| Formula | Symmetry | Case | Method | Remark | Result |
|---|---|---|---|---|---|
| one N atom on free-standing pristine hexagonal bilayer SiO2 | - | at the transition state for passing through | r2SCAN+rVV10 | - | distance from the centre plane of the sheet 2.26 Å; N Bader charge -0.06 e; magnetic moment in the PAW sphere of N 2.04 μB; distance from the guest N to the nearest O atom in the sheet 2.66 Å; distance from the guest N to the nearest Si atom in the sheet 3.11 Å; maximum displacement of the membrane atoms 0.07 Å |
| 0.25 ML O(fcc)/Ir(111)-(2×2) | - | surface Ir atom (bonded to 9 Ir, and to Cl of the adsorbate; 1.2 Å below the adsorbate-free surface's top heavy atom; one of 2 alike) beside reacted SiHCl3 (split into Cl2Si (on Ir and O), H (on O) and Cl (on Ir)), adsorbate coverage of 0.98 per nm² | RPBE ΔSCF on r2SCAN+rVV10 geometries | its lab check passed, but had no case like this; other products may be lower | EB(Ir 4f7/2) (EF = 0, calibrated to one experimental line) 60.51 eV; Ir 4f7/2 BE shift from the substrate signal -0.29 eV |
| Gd-doped wurtzite GaN with Gd on 16.7% of cation sites | - | (0001) film, equibiaxial strain +1%, one SQS realization (Ga₄₀Gd₈N₄₈), single polarization domain | DFT-PBEsol | not checked against measurements | elastic constant C11 259 GPa; elastic constant C12 115 GPa; elastic constant C13 103 GPa; elastic constant C33 258 GPa; elastic constant C44 73 GPa |
| amorphous In-Ga-Zn oxide (In:Ga:Zn = 2:1:2) | - | Zn atom (bonded to 4 O; 3.69 Å from the defect) at an O vacancy (charge 0; the missing O was bonded to 1 In, 1 Ga and 1 Zn; nearest metals Ga at 1.5 Å, Zn at 1.6 Å, In at 2.2 Å, Zn at 3.3 Å and Zn at 3.4 Å) | LAK on r2SCAN geometries | such values missed their lab check; a learned potential made the glass | nuclear quadrupole coupling constant C_Q of ⁶⁷Zn 17.2 MHz |
| ZB GaN containing 33.3% neodymium (cation basis) | - | fully relaxed, single Ga₃₂Nd₁₆N₄₈ SQS | r2SCAN+rVV10 | not checked against measurements; sensitive to the k-mesh or electronic state | E − Ewz 51.5 meV per formula unit |
| Al-doped m-HfO₂ (P21/c, 12.5% cation substitution, 3.12% of O sites vacant for charge compensation, dopants filling successive cation planes normal to the polar-phase c axis) | - | relaxed lattice, Hf₂₈Al₄O₆₂ simulation cell | r2SCAN+rVV10 | not checked against measurements | ε∞ (mean) 4.35 |
| B2 RuGa | Pm3̄m | DFT-r2SCAN optimised crystal structure | r2SCAN + Boltzmann transport with a constant mean free path | not checked against measurements | transverse orbital magnetoresistance Δρ/ρ at Bλ = 100 T nm (averaged over three axes) 0.34 %; transverse orbital magnetoresistance Δρ/ρ at Bλ = 1000 T nm (averaged over three axes) 12 %; orbital Δρ∥/ρ0 averaged over three axes at Bℓ = 100 T·nm 0.11 %; orbital Δρ∥/ρ0 averaged over three axes at Bℓ = 1000 T·nm 2.1 % |
| an isolated pair of neutral Ca and Pb atoms | - | lowest electronic state found, relative to the separate atoms | scalar-relativistic MP2 | not checked against measurements | interaction energy at a separation of 0.45 Å 3084.0 eV; interaction energy at a separation of 0.5 Å 2254.0 eV; interaction energy at a separation of 0.6 Å 1284.8 eV; interaction energy at a separation of 0.7 Å 754.4 eV; interaction energy at a separation of 0.8 Å 460.1 eV; interaction energy at a separation of 0.9 Å 293.5 eV |
| an isolated pair of neutral Nb and Sn atoms | - | lowest electronic state found, relative to the separate atoms | scalar-relativistic PBE0 | not checked against measurements | interaction energy at a separation of 0.8 Å 592.5 eV; interaction energy at a separation of 0.9 Å 365.1 eV; interaction energy at a separation of 1 Å 235.0 eV; interaction energy at a separation of 1.1 Å 155.7 eV; interaction energy at a separation of 1.2 Å 104.4 eV; interaction energy at a separation of 1.3 Å 70.32 eV |
| the gas-phase ligand exchange BBr3 + Zn(C2H5)2 → BBr2CH2CH3 + Zn(C2H5)Br | - | - | PW6B95-D3(BJ)//ωB97X-D3(BJ) | not checked against measurements | Δ‡H at 298 K (singlet PES, referenced to separated reactants) 1.8 kJ mol⁻¹ |
| t-phase Hf₀.₅Zr₀.₅O₂ (P42/nmc) with 6.25% Sc (cation-site basis) and 1.56% compensating O vacancies (O-site basis) | - | in-plane cell vectors of the polar phase's (001) plane scaled by -3% biaxial strain, own orientation of lowest energy, one special quasi-random Hf₁₅Zr₁₅Sc₂O₆₃ cell | DFT-r2SCAN | not checked against measurements | ε∞ (mean) 4.88 |
| atomic H adsorbed on Si(110), with one H on each top Si atom | - | 0.80 adsorbates per nm² | r2SCAN+rVV10 | at best metastable, as a reacted form is lower in r2SCAN+rVV10; a bond of the surface opens | Q_Bader(adsorbate), net -0.67 e; change in vacuum level on adsorption 0.05 eV; absolute value of the Hirshfeld magnetic moment on the adsorbate 0.02 μ_B |